Calculated properties

crystal	space group	system	functional	remark	result
AlAu2BaSn	P4/nmm, No. 129	neutral Sn-on-Au antisite defect (4-fold site), 30-atom cell, from the pure elements	PBEsol	doubtful: it relaxed to a cell whose proportions differ from the given one's by over 8%	energy of formation 0.4 eV
Ba2Ir2BSn2	C2/m	Sb substituting for Sn, 1 in 8	r2SCAN	-	D(E) averaged from about 0.4 eV below to about 0.4 eV above EF 0.391 states/eV per atom
Cu2HfSe3	P21/m, No. 11	2D slab, 1 layer	LDA	-	electron affinity χ 4.7 eV
PdPt3Si4Zr2	P-4m2, No. 115	neutral Si self-interstitial, 40-atom cell, from the pure elements	r2SCAN+SOC	doubtful: it includes the strain energy of another functional's geometry	energy of formation 3.5 eV